NaAm5Se8 (I-4, tetragonal) / r2SCAN+rVV10 / g(EF): 0.94 per eV per atom
potassium lead chloride (KPb2Cl5) (P2_1/c, monoclinic) / r2SCAN+rVV10 / bulk modulus: 29 GPa
LaCuGa2Al4 (P4/mmm, tetragonal) / DFT-r2SCAN (remark: metallic, and in good metals electrons carry most of the heat) / electronic thermal conductivity from the Wiedemann–Franz law at 300 K: 34 W/(m·K) / ratio of bulk to shear moduli (K/G): 1.54 / longitudinal speed of sound: 5.69 km s⁻¹ / transverse sound velocity: 3.35 km s⁻¹ / vm: 3.72 km s⁻¹ / T_Debye: 418 K / κ_min: 0.99 W/(m·K)
Ca3PtZn3 (C2/m, monoclinic) / DFT-r2SCAN / single-crystal elastic constant C44: 26.1 GPa / single-crystal elastic constant C55: 17.6 GPa / single-crystal elastic constant C66: 21.1 GPa / single-crystal elastic constant C15: -4.2 GPa / single-crystal elastic constant C25: 5.1 GPa / single-crystal elastic constant C35: -3.3 GPa
Sc5O (C2/c, monoclinic) / DFT-r2SCAN / closest Sc–O contact distance: 2.17 angstrom
Cs2HgGeCl6 (Fm-3m, cubic) / r2SCAN+rVV10 / highest ν_NQR(Cl): 14.9 MHz
C14H8Cl2O2 (P2/c, monoclinic) / r2SCAN+rVV10 shifted to the HSE06 gap / refractive index along the b axis at 589 nm: 1.68 / refractive index n at 37° from [100] (λ = 589 nm): 1.87 / 589 nm refractive index for polarization 25° off the c-axis: 2.18
Ca2(O2)Cl3 (C2/m, monoclinic) / DFT-r2SCAN / electron effective mass along c: 14 m_e
NaMo2O2(PO4)(P2O7) (P-1) / r2SCAN+U / average atomic basin volume of sodium from Bader analysis: 10.2 Å3 / average atomic basin volume of molybdenum from Bader analysis: 9.8 Å3 / average atomic basin volume of phosphorus from Bader analysis: 2.8 Å3 / average atomic basin volume of oxygen from Bader analysis: 16.1 Å3
La10Ga3Ge3 (P-62m, hexagonal) / DFT-r2SCAN / g(EF): 0.61 per eV per atom
W2CoP3 (C2/m, monoclinic) / DFT-r2SCAN / shear modulus G: 109 GPa / Young modulus: 278 GPa / negative ratio of transverse to axial strain: 0.27 / crystallographic density Dx: 10.4 g/cm³ / incompressibility K: 199 GPa / universal anisotropy index (5G_V/GR + KV/KR − 6): 0.76
La4B2CI5 (C2/m, monoclinic) / r2SCAN+rVV10 / Vzz(C): -3.17 ×10²¹ V/m² / EFG asymmetry parameter η at the C site: 0.15
La2YHfP4 (P2/m) / DFT-r2SCAN / average atomic basin volume of lanthanum from Bader analysis: 21.7 Å3 / average atomic basin volume of yttrium from Bader analysis: 14.9 Å3 / average atomic basin volume of hafnium from Bader analysis: 14.5 Å3 / average atomic basin volume of phosphorus from Bader analysis: 29.0 Å3
Pd3Te2 (Ibam, orthorhombic) / DFT-r2SCAN / Im ε_inter at ħω = 3 eV: 9.3 / Im ε_inter at ħω = 5 eV: 5.9
Nb9Mn2Ge8 (Pnma, orthorhombic) / DFT-r2SCAN / g(EF): 0.44 per eV per atom
PdAu3 (I4/mmm, tetragonal) / DFT-r2SCAN / reflectance at a wavelength of 450 nm: 53 % / reflectance at a wavelength of 550 nm: 55 % / reflectance at a wavelength of 633 nm: 58 % / reflectance at a wavelength of 650 nm: 59 %
NaBiWO4(SeO4) (I-4, tetragonal) / DFT-r2SCAN / unsigned quadrupole coupling constant (QCC) of Bi: 146 MHz / highest ν_NQR(Bi): 24.3 MHz / Vzz(W): 11.2 ×10²¹ V/m² / EFG asymmetry parameter η at the W site: 0.00 / Vzz(Se): 2.21 ×10²¹ V/m² / EFG asymmetry parameter η at the Se site: 0.00
Zr2FeGa3 (Cm, monoclinic) / DFT-r2SCAN / enthalpy of formation: -0.49 eV atom⁻¹
La4SnAs2 (I-42d) / r2SCAN+rVV10 / La 5d contribution to N(EF) in states per eV per La atom: 1.28 / La 4f contribution to N(EF) in states per eV per La atom: 0.11 / Sn 5s contribution to N(EF) in states per eV per Sn atom: 0.008 / Sn 5p contribution to N(EF) in states per eV per Sn atom: 0.17 / As 4s contribution to N(EF) in states per eV per As atom: 0.010 / As 4p contribution to N(EF) in states per eV per As atom: 0.11
Mg6Cu2Al (Immm, orthorhombic) / DFT-r2SCAN / Im ε_inter at ħω = 0.5 eV: 149 / Im ε_inter at ħω = 0.75 eV: 128 / Im ε_inter at ħω = 1 eV: 81 / Im ε_inter at ħω = 1.25 eV: 51 / Im ε_inter at ħω = 1.5 eV: 36 / Im ε_inter at ħω = 2 eV: 16
Hf2PdP2 (P6_3/mmc, hexagonal) / DFT-r2SCAN / Hf 5d contribution to N(EF) in states per eV per Hf atom: 0.32 / Pd 4d contribution to N(EF) in states per eV per Pd atom: 0.059 / P 3p contribution to N(EF) in states per eV per P atom: 0.035
SrRhH5 (Pbcm, orthorhombic) / DFT-r2SCAN / electron effective mass along c: 0.52 m_e / electron m* (∥ b): 1.4 m_e / electron mass parallel to the a-axis: 7.2 m_e
magnesium hydroxychloride (Mg(OH)Cl) (P6_3mc, hexagonal) / r2SCAN+rVV10 / m*_DOS (electrons): 0.41 m_e / effective conduction band density of states (300 K): 6.6e+18 cm^-3 / E_CB2 − E_CB1: 1.81 eV / effective mass of holes: 2.1 m_e / hole DOS effective mass: 4.6 m_e / effective valence band density of states (300 K): 2.4e+20 cm^-3
Ce2Np2S7 (Imm2) / DFT-r2SCAN / magnetization: 0.38 T / spin polarization at EF: 100 %